Computed values

Q: What does r²SCAN give for orthorhombic Ca₃Pd₄Sn₄ (Immm, No. 71)?
A: The Im ε_inter at ħω = 3 eV is 6.9 and the Im ε_inter at ħω = 5 eV is 5.7.

Q: What does r²SCAN + SOC give for orthorhombic Cs₂Cd₃Te₄ (Ibam, No. 72)?
A: The valence-band spin splitting Δ_v is 0.00 meV, the valence-band spin-splitting constant is 0.00 eV Å, the CB spin splitting is 0.00 meV and the coefficient α of the linear-in-k spin splitting in the conduction band is 0.00 eV Å.

Task: estimate the r²SCAN result for tetragonal CaMgNiGe₂ (I4̄m2, No. 119).
Answer: bulk modulus B_0 76 GPa

Task: estimate the r²SCAN result for La3MgAl (Cmcm).
Answer: avg. Bader vol. (La) 31.5 Å^3, avg. Bader vol. (Mg) 24.2 Å^3 and avg. Bader vol. (Al) 37.4 Å^3

Q: What does r²SCAN give for cubic YPdPtSn (F4̄3m, No. 216)?
A: The heat of formation is -0.9 eV per atom.

Task: estimate the r²SCAN result for LaAc4N5 (I4).
Answer: E_hull 0.0 meV/atom, cohesive energy 5.54 eV per atom, crystal density 8.88 g/cc and formation enthalpy with spin-orbit coupling -1.349 eV per atom

Q: What does r²SCAN+rVV10 give for Pb3CdI2Cl6 (C2/m)?
A: The principal EFG component V_zz at the Cd site is -5.62 ×10²¹ V/m², the Cd-site field-gradient asymmetry parameter is 0.42, the principal EFG component V_zz at the I site is 24.4 ×10²¹ V/m², the I-site field-gradient asymmetry parameter is 0.57, the absolute value of eQV_zz/h at the iodine nucleus is 406 MHz and the max. NQR freq. (I) is 115 MHz.

Task: estimate the r²SCAN result for orthorhombic SrLaMg₄Pt₂ (Amm2, No. 38).
Answer: absolute value of eQV_zz/h at the lanthanum nucleus 43.0 MHz and max. NQR freq. (La) 9.08 MHz

Task: estimate the r²SCAN result for hexagonal LaRh₄B (P6/mmm, No. 191).
Answer: n(La 5d) per atom summed over filled states 2.0, centroid of the occupied La 5d PDOS (E_F = 0) -2.75 eV, n(La 4f) per atom summed over filled states 0.2, centroid of the occupied La 4f PDOS (E_F = 0) -1.80 eV, n(Rh 4d) per atom summed over filled states 8.2 and centroid of the occupied Rh 4d PDOS (E_F = 0) -2.57 eV

Task: estimate the HSE06 result for Hf2NbN3 (C2/m).
Answer: theoretical VBM–CBM gap 0.0 eV

Task: estimate the r²SCAN+U shifted to the HSE06 gap result for rhombohedral K₄NiF₆ (R3̄c, No. 167).
Answer: long-wavelength index of refraction 1.43, ε_∞ 2.06, index of refraction n for 589 nm light 1.44, birefringence in the long-wavelength limit 0.006, Δn at 589 nm 0.006 and reciprocal dispersive power 90

Q: What does r²SCAN give for Pt2Cu2Ge (R-3m)?
A: The ħω_p is 5.84 eV, the root-mean-square Fermi velocity is 9.65 ×10⁵ m/s, the bulk resistivity × electron mean free path is 14.1 ×10⁻¹⁶ Ω m², the min. plasma freq. is 4.39 eV, the largest principal plasma frequency is 6.44 eV and the resistivity × MFP along the best axis is 11.8 ×10⁻¹⁶ Ω m².

Q: What does HSE06 give for rhombohedral RbLi₂ScCl₆ (R3̄, No. 148)?
A: The theoretical VBM–CBM gap is 5.7 eV.

Q: What does r²SCAN+rVV10 give for CdMoTeO6 (P-421m)?
A: The n(Te 5p) per atom summed over filled states is 1.8, the centroid of the occupied Te 5p PDOS (E_VBM = 0) is -4.01 eV, the n(O 2p) per atom summed over filled states is 4.9 and the centroid of the occupied O 2p PDOS (E_VBM = 0) is -2.35 eV.

Q: What does r²SCAN+rVV10 shifted to the HSE06 gap give for orthorhombic Ba₂SnSe₃F₂ (Pnma, No. 62)?
A: The direct-transition absorption onset at α = 1 × 10⁴ cm⁻¹ is 2.79 eV, the theoretical onset–gap separation (E_onset − E_gap) is 0.02 eV, the direct-transition absorption onset at α = 10 × 10⁴ cm⁻¹ is 3.14 eV, the linear absorption coefficient (direct transitions, 589 nm) is 0.00 per μm and the photovoltaic efficiency limit of a 0.5 μm film from direct optical transitions is 7.2 %.

Q: What does r²SCAN give for trigonal Ba₃SrTc₂N₆ (P3̄m1, No. 164)?
A: The theoretical VBM–CBM gap is 1.7 eV.

Task: estimate the r²SCAN+rVV10 result for monoclinic Tl₂TcI₂Br₄ (C2/m, No. 12).
Answer: principal EFG component V_zz at the Tl site 1.02 ×10²¹ V/m², Tl-site field-gradient asymmetry parameter 0.15, principal EFG component V_zz at the Tc site 3.20 ×10²¹ V/m², Tc-site field-gradient asymmetry parameter 0.02, absolute value of eQV_zz/h at the technetium nucleus 9.99 MHz and max. NQR freq. (Tc) 1.67 MHz

Task: estimate the r²SCAN+rVV10 result for monoclinic C₉H₄FeN₂O₄ (P2₁/c, No. 14).
Answer: NN N–H separation 1.03 Å, NN C–H separation 1.08 Å, NN C–O separation 1.23 Å, NN C–N separation 1.33 Å, d_NN(C–C) 1.39 Å and NN Fe–O separation 2.03 Å

Q: What does r²SCAN+rVV10 give for monoclinic ZnInGaTe₂S₂ (C2, No. 5)?
A: The absolute value of eQV_zz/h at the indium nucleus is 79.7 MHz, the max. NQR freq. (In) is 13.3 MHz, the principal EFG component V_zz at the Ga site is 1.17 ×10²¹ V/m², the Ga-site field-gradient asymmetry parameter is 0.30, the absolute value of eQV_zz/h at the gallium nucleus is 4.85 MHz and the max. NQR freq. (Ga) is 2.46 MHz.

Task: estimate the r²SCAN+rVV10 result for tetragonal Ca₈AuBi₅ (I4̄, No. 82).
Answer: E_hull 32 meV/atom, cohesive energy 3.46 eV per atom, crystal density 5.99 g/cc and formation enthalpy with spin-orbit coupling -0.991 eV per atom

Task: estimate the r²SCAN result for KBeMnSe3 (Cmcm).
Answer: avg. Bader charge (K) 0.83 e, avg. Bader charge (Be) 1.64 e, avg. Bader charge (Mn) 1.22 e and avg. Bader charge (Se) -1.23 e

Task: estimate the r²SCAN result for rhombohedral Ir₂AgSn₄ (R3̄m, No. 166).
Answer: avg. Bader charge (Ir) -1.29 e, avg. Bader charge (Ag) -0.14 e and avg. Bader charge (Sn) 0.68 e

Task: estimate the r²SCAN result for monoclinic BaMg₁₁Pd (C2/m, No. 12).
Answer: NN Mg–Pd separation 2.79 Å, d_NN(Mg–Mg) 2.86 Å and NN Ba–Mg separation 3.67 Å

Q: What does r²SCAN give for tetragonal Ag₃SiS₄ (I4̄2m, No. 121)?
A: The (ρλ)_max (worst transport axis) is 36.2 ×10⁻¹⁶ Ω m².

Task: estimate the r²SCAN result for Na2ThAs2 (P-3m1).
Answer: r2SCAN E_g w/o SOC 1.63 eV

Task: estimate the r²SCAN result for tetragonal ScMo₂B₂ (P4/mbm, No. 127).
Answer: bulk modulus B_0 229 GPa

Q: What does r²SCAN give for Ba2Y(BO3)2Cl (P21/m)?
A: The E(VB) − E(VB−1) is 0.03 eV.

Task: estimate the r²SCAN+rVV10 result for triclinic C₁₆H₂₃N₃O₆ (P1, No. 1).
Answer: E(VB) − E(VB−1) 0.65 eV

Task: estimate the r²SCAN+U result for Sr2FeVO6 (P4/mmm).
Answer: electronic DOS at the Fermi energy 0.10 per eV per atom

Q: What does r²SCAN shifted to the HSE06 gap give for orthorhombic SrAg₂GeO₄ (I222, No. 23)?
A: The theoretical onset–gap separation (E_onset − E_gap) is 1.33 eV, the direct-transition absorption onset at α = 10 × 10⁴ cm⁻¹ is 3.86 eV, the linear absorption coefficient (direct transitions, 589 nm) is 0.00 per μm and the photovoltaic efficiency limit of a 0.5 μm film from direct optical transitions is 4.9 %.

Task: estimate the r²SCAN+rVV10 result for C18H10Cl2N2 (P21/c).
Answer: absolute value of eQV_zz/h at the chlorine nucleus 69.8 MHz and max. NQR freq. (Cl) 35.0 MHz

Task: estimate the r²SCAN result for monoclinic LiBa₂AlO₄ (P2₁/m, No. 11).
Answer: hole effective mass along [010] 2.8 m0 and m_h* at 4° from [101] 5.0 m0